## MgIn2, (010) film, approximately 9 Å in thickness, {001}-oriented with respect to the parent tetragonal axes
r²SCAN results
density of states within about 0.2 eV of the Fermi level: 0.479 states/eV per atom

## TiWCN [P3m1], Ta substituting for W, 25% Ta
PBE results
density of states within about 0.4 eV of the Fermi level: 0.377 states/eV per atom
spin polarisation near the Fermi level: 20.29 %
net spin moment of the cell: 3.084 μB
largest spin moment on one atom: 0.586 μB

## Cs3As5O9 [P31m], neutral As vacancy (site 2 of 2), 34-atom cell, from the pure elements
vdW-DF-C09 results
remark: doubtful: it includes the strain energy of another functional's geometry
formation energy: 4.08 eV

## CaAl2Ge2 [P-3m1], (11-20) surface, 6.3 Å film
PBE results
surface energy: 0.83 J/m2

## rock-salt HfC [Fm-3m], (001) surface, 4.6 Å film
PBEsol results
work function: 3.13 eV
experiment: HfC (Fm-3m): work function 3.4 eV

## tetragonal AgCuSn [No. 139], (001) face, 19.2 Å thick layer
PBEsol results
remark: doubtful: it includes the strain energy of another functional's geometry
surface energy: 0.62 J/m2

## TaRu2Al [P4/mmm], Sn substituting for Al, 1 in 8
PBE results
substitution energy: 1.90 eV

## trigonal ordered HfSe1.5Te0.5 [No. 156], arsenic incorporated on the selenium sublattice (site 3 of 3), 1/12 substitution
PBE+D3(BJ) results
substitution energy: 1.82 eV

## rhombohedral InGaS3 [No. 161], (11-20) face, 6.4 Å thick layer
PW91 results
remark: doubtful: it includes the strain energy of another functional's geometry
surface energy: 0.36 J/m2

## NiSi [Pmmn], (010) surface, 9.8 Å film
PBEsol results
density of states within about 0.2 eV of the Fermi level: 0.357 states/eV per atom

## orthorhombic titanium monosilicide (TiSi) [No. 65]
LDA+SOC results
density of states within about 0.4 eV of the Fermi level: 0.609 states/eV per atom

## cubic HfFeSe [No. 216], (110) face, 4.1 Å thick layer
PBE results
remark: doubtful: the gap is so narrow that the bands may be crossed or inverted
calculated smallest direct gap: 0.236 eV

## arsenic(III) telluride (As2Te3), neutral tellurium-on-arsenic antisite in a sheet, 30 atoms per supercell
LDA results
remark: doubtful
calculated widest gap near the Fermi level: 0.514 eV

## tantalum(V) oxide (Ta2O5), (010) film, approximately 13 Å thick
LDA results
electron affinity: 5.09 eV

## monoclinic ordered Hf0.5Zr0.5Se2 [No. 12], sheet, 1-layer slab
LDA results
calculated band gap: 0.35 eV

## cubic Ca6N2SbAs [No. 225]
r²SCAN results
hole mass (harmonic mean over directions): 0.229 m_e
energy of mixing from Ca3NSb and Ca3NAs in the Pm-3m structure: 5.175 meV/atom